First-principles data

Calculations on the reaction Si-N + HBr → Si-Br + H-N of one molecule with one Si-N bond in Si40O40N18C10H14 model of amorphous SiOCN with 11 at.% hydrogen (d(Si–N) = 1.75 Å, bond selected for a low-lying TS and product, attacked Si bonded to 2 O + 2 N, leaving N 3-fold coordinated by Si, angles 125°, 126° to the bond) with r2SCAN on r2SCAN+rVV10 geometries (remark: the same calculation in r2SCAN+rVV10 missed its lab check on reaction energies; the glass is a bond-switching model) yield an energy of reaction from the separated gas molecule and glass, negative when energetically favored of -0.64 eV.
With PBE0-D3(BJ) on r2SCAN+rVV10 geometries, we obtain for the reaction Si-O + NH3 → Si-NH2 + H-O of one molecule with one Si-O bond in amorphous TiSi2O6 (lowest found in a search over such bonds) (remark: the same calculation in r2SCAN+rVV10 missed its lab check on reaction energies; a learned potential made the glass; the search is unsure in glasses with a metal; includes a lasting rearrangement of the glass) an energy of reaction from the separated gas molecule and glass, negative when energetically favored of -0.81 eV.
With RPBE//r2SCAN+rVV10, we obtain for the reaction O-H* + InMe3 → O-InMe2* + CH4 (first ligand exchange) on hydroxylated monoclinic HfO2 (-111) with terminal OH, bridging OH and H2O densities of 2.3, 2.3 and 2.3 nm⁻² respectively (slab model with a 1.31 nm² lateral cell) (remark: not checked against measurements) a reaction energy after desorption of the gaseous product, relative to the separated reactants of -1.35 eV, a reaction energy to the adsorbed product state, referenced to the separated reactants, before desorption of -1.22 eV and an energy required to desorb the gaseous product of -0.12 eV.
Calculations on the reaction HCOOH* → HCO* + OH* on Rh(111) precovered with 3.0 CH2CHCH2 per nm² (1.01 nm² cell) with r2SCAN+rVV10//rev-vdW-DF2 (remark: not checked against measurements; the slab's lower magnetic state isn't used) yield a reaction energy for separately adsorbed reactants and products of -0.33 eV.
With r2SCAN+rVV10, we obtain for the etch step (*Si)(*SiH)2SiH + Br2(g) → (*SiH)2SiHBr + *SiBr (Br2 breaking the Si-Si back bond) on Si(110), with one H on each top Si atom (1.25 nm² cell) (remark: not checked against measurements) a product energy relative to the separated reactants of -1.57 eV.
Calculations on the elementary step HCHO* → HCO* + H* on the Si-terminated ZrSi2(021) surface, axes c < a < b with RPBE//rev-vdW-DF2 (remark: not checked against measurements) yield a reaction energy for separately adsorbed reactants and products of 0.23 eV.
Calculations on the reaction Al(CH3CH(CH2)CH3)2Cl* → Al(CH3CH(CH2)CH3)Cl* + CH3CH(CH2)CH3* on Al-terminated D023-ZrAl3(110) with rev-vdW-DF2 (remark: this method puts whole depositions too far uphill) yield a reaction energy for separately adsorbed reactants and products of -0.24 eV.
Calculations on the reaction Hf(N(CH3)2)3N* + H* → Hf(N(CH3)2)2N* + HN(CH3)2* on Hf/N-terminated HfN(100) with r2SCAN+rVV10//rev-vdW-DF2 (remark: this method puts whole depositions too far uphill) yield a reaction energy for separately adsorbed reactants and products of 0.92 eV.